First-principles data

r2SCAN on r2SCAN+rVV10 geometries run on unsupported (001) nanosheet comprising 6 cationic layers of m-ZrO2 (P21/c), 2 × 1 lateral supercell, no passivation, Nb_Zr ×1 and N_O ×1 per 54 Å² cell, dopants in the outermost cation plane (remark: the same calculation in r2SCAN+rVV10 missed its lab check) finished: Nb segregation energy relative to the central layer of the film, negative for favorable segregation = -0.728 eV per Nb
r2SCAN+rVV10//rev-vdW-DF2 run on Ni-terminated δ-Ni2Si(100) (axes b < a < c) precovered with 9.6 SiCl per nm² with adsorbed atomic H, in-plane cell area 1.05 nm² (remark: the same calculation in rev-vdW-DF2 missed its lab check on clean surfaces; an adsorbed state may be short-lived) finished: reaction energy of formation from gaseous H2 = 0.29 eV, change in adsorption energy relative to the clean surface (positive = weaker binding) = 0.63 eV
HSE06 on r2SCAN geometries run on InAlP2(P-4m2):C_P 3.12%, 6.8×10²⁰ cm⁻³, atomically ordered alloy, neutral dopants on a regular lattice, r2SCAN cell of the dopant-free crystal, SOC off (remark: not checked against measurements) finished: Fermi energy below the valence band edge for jellium doping of the pure host to the same hole density = 0.233 eV
r2SCAN+rVV10 run on clean AlN(10-10) slab, B atom (in B2H6; bonded to 4 H, and to Al of the surface) of reacted B2H6 (rearranged), adsorption density 1.08 nm⁻² (remark: other products may be lower) finished: shortest B–H bond = 1.19 angstrom, max. B-H bond distance = 1.30 angstrom, adsorbate–substrate bond distance d(B–Al) = 2.35 angstrom, height along the surface normal, measured from the adsorbate-free slab's topmost heavy atom = 2.3 angstrom
r2SCAN run on a-InGaZnO (In:Ga:Zn = 1:3:6), O atom (bonded to 2 Ga and 1 Zn; 3.81 Å from the defect) at interstitial H (charge +1; as a hydroxyl; nearest metals Ga at 2.4 Å, Zn at 2.6 Å, Zn at 2.6 Å, Ga at 2.8 Å and Zn at 3.1 Å) (remark: not checked against measurements; a learned potential made the glass; without the cell's charged background, about 0.2 eV higher per unit of positive charge; with the core hole its sign may differ) finished: initial-state O 1s core-level shift (CLS) from the mean O binding energy in the defect-free film = 0.00 eV, change in the atom's initial-state O 1s binding energy on introducing the defect = 0.09 eV
RPBE run on As segregated at the Σ3 (111)[1-10] symmetric tilt grain boundary in fcc Cu, A = 0.66 nm² per solute (remark: the same calculation in r2SCAN missed its lab check) finished: E_seg,min (from a bulk Cu substitutional site, negative if bound) = -0.01 eV
DD-r2SCAN run on 4H-SiC, defect pair of a vacant silicon site and a vanadium-for-silicon substitution, hk configuration on Si sites, total magnetic moment 1 μ_B for q = -2 and 0 μ_B for q = -3 (remark: the spin is unsure; may be a broken-symmetry spin state; such values missed their lab check) finished: energy released on relaxing charge state -2 from the equilibrium geometry of charge state -3 to its own = 0.37 eV, HR factor, q = -2, starting at the q = -3 geometry = 6.4, effective mode energy in charge state -2, one-dimensional -2/-3 configuration coordinate = 49 meV, energy released on relaxing charge state -3 from the equilibrium geometry of charge state -2 to its own = 0.38 eV, HR factor, q = -3, starting at the q = -2 geometry = 6.9, effective mode energy in charge state -3, one-dimensional -2/-3 configuration coordinate = 48 meV
r2SCAN+rVV10 run on wurtzite Al0.67Sc0.33N(0001) grown on Pt(111) and capped with Au(111), under short-circuit conditions, 8 cation planes thick, ordered alloy with zigzag chains of the rarer cation, fcc Pt and fcc Au strained to fit the film, abrupt single-domain model, polarized away from the top interface, planes counted from the interface that the polarization points away from (remark: not checked against measurements) finished: Bader charge averaged over the cations in cation plane 1 = 2.24 e, Bader charge averaged over the cations in cation plane 2 = 2.24 e, Bader charge averaged over the cations in cation plane 3 = 2.24 e, Bader charge averaged over the cations in cation plane 4 = 2.24 e, Bader charge averaged over the cations in cation plane 5 = 2.24 e, Bader charge averaged over the cations in cation plane 6 = 2.24 e
HSE06 on r2SCAN geometries run on a-InGaZnO (In:Ga:Zn = 2:1:1), In atom (bonded to 6 O; 3.62 Å from the defect) at an O vacancy with one H 2.2 Å away (charge -1; as H on metal; the missing O was bonded to 1 In and 2 Ga; the metals nearest to the vacant site are Ga at 1.0 Å, Ga at 1.8 Å, In at 2.7 Å, In at 3.0 Å and Zn at 3.4 Å) (remark: such values missed their lab check, which had only other elements; a learned potential made the glass; metals trap two of the electrons, and in HSE06 such forms are almost never as stable as charge +1) finished: quadrupole coupling constant C_Q of ¹¹⁵In = -204 MHz
PBEsol ΔSCF on HSE06 geometries run on amorphous HfO2 on amorphous InGaZn4O7, Hf atom (bonded to 6 O at 2.02 to 2.35 Å and 1 F at 2.17 Å; bonded to the added F; 2.9 Å into the amorphous HfO2 from the interface) at an O vacancy with added F (charge +1; 1.8 Å into the amorphous HfO2 from the interface) in a stack (remark: atoms' shifts narrowly missed their lab check; one small model of the interface; the frozen core made Hf's shifts 21% too large in test molecules) finished: ΔBE (Hf 4f, same atom, with defect minus without) = 0.42 eV, Hf 4f initial-state shift referenced to the same atom without the defect = 0.43 eV, final-state (screening) contribution to the Hf 4f binding energy shift relative to the same atom in the defect-free structure = -0.01 eV
PBEsol ΔSCF on r2SCAN geometries run on monoclinic HfO2, defect pair of an interstitial nitrogen atom and a tin-for-hafnium substitution, charge +1, atom: Sn with 7 O at 2.02 to 2.38 Å, part of the defect (remark: such values missed their lab check, which had only other elements) finished: Sn 3d binding energy minus that of tin substituting for hafnium in charge state 0 = 0.41 eV
DD-r2SCAN run on cubic In2O3, defect pair of a zirconium-for-indium substitution and a zinc-for-indium substitution, ground-state configuration in each charge state (remark: the pair may not be bound; the supercell may bias an open shell's anisotropy; not checked against measurements) finished: lowest principal value of the force dipole tensor at defect charge q = +2, Fermi level at the top of the valence band (positive when it dilates the crystal) = -2.6 eV, median eigenvalue of Pij for q = +2 and EF = Ev (positive = lattice expansion) = -0.8 eV, most positive principal value of the elastic dipole tensor for charge state +2, Fermi level pinned at the VBM (positive for an expansive defect) = 2.2 eV